BiCaO₂Cl in #11, gap: G0W0, wavelength: 589, thickness: 500 by r2SCAN with spin-orbit coupling, by independent particles and with the shift to G0W0's gap -> polarization-dependent absorption edge shift including spin-orbit effects 0.00 eV, absorption coefficient at 589 nm with SOC 0 per μm, maximum theoretical photovoltaic efficiency of a 500 nm thick absorber layer including spin-orbit coupling 0.0 %, ion-clamped dielectric constant (independent-particle approximation, SOC included) 3.67, Abbe number with SOC 31.7
double perovskite Ba2YBiO6 in Fm-3m, gap: HSE06, wavelength: 589, thickness: 500 by r2SCAN with spin-orbit coupling, by independent particles and with the shift to HSE06's gap -> polarization-dependent absorption edge shift including spin-orbit effects 0.00 eV, absorption coefficient at 589 nm with SOC 0 per μm, maximum theoretical photovoltaic efficiency of a 500 nm thick absorber layer including spin-orbit coupling 0.0 %, ion-clamped dielectric constant (independent-particle approximation, SOC included) 4.03, Abbe number with SOC 29.7
Cd7Zn8SnTe12Se4 in P1, gap: HSE06, wavelength: 589, thickness: 500 by r2SCAN with spin-orbit coupling, by independent particles and with the shift to HSE06's gap -> polarization-dependent absorption edge shift including spin-orbit effects 0.00 eV, maximum theoretical photovoltaic efficiency of a 500 nm thick absorber layer including spin-orbit coupling 12.7 %, ion-clamped dielectric constant (independent-particle approximation, SOC included) 7.60
VZn₂BiO₆ in #2, gap: HSE06, wavelength: 589, thickness: 500 by r2SCAN with spin-orbit coupling, by independent particles and with the shift to HSE06's gap -> polarization-dependent absorption edge shift including spin-orbit effects 0.05 eV, absorption coefficient at 589 nm with SOC 0 per μm, maximum theoretical photovoltaic efficiency of a 500 nm thick absorber layer including spin-orbit coupling 0.0 %, ion-clamped dielectric constant (independent-particle approximation, SOC included) 4.61, Abbe number with SOC 21.2